Computed values

Within LAK on r2SCAN geometries, an O atom (bonded to 1 In, 1 Ga and 2 Zn at 1.85 to 2.18 Å) in InGaZnO4 in the amorphous phase (melt-quench model no. 6, without defects) (remark: such values missed their lab check; a learned potential made the glass) is found to have a ¹⁷O quadrupole coupling C_Q (eQV_zz/h) of -2.42 MHz.
An O atom (bonded to 3 Ga; 2.72 Å from the defect) at interstitial H (charge -1; as a hydroxyl; nearest metals Ga at 2.3 Å, Zn at 2.3 Å, In at 2.6 Å, Ga at 2.8 Å and Ga at 3.0 Å) in amorphous In-Ga-Zn oxide (In:Ga:Zn = 1:2:1) was studied in r2SCAN (remark: such values missed their lab check; a learned potential made the glass; it may ionize in a larger cell; metals trap two of the electrons, and in HSE06 such forms are almost never as stable as charge +1), where its ¹⁷O quadrupole coupling C_Q (eQV_zz/h) equals 5.92 MHz and its asymmetry parameter η of the electric field gradient tensor equals 0.26.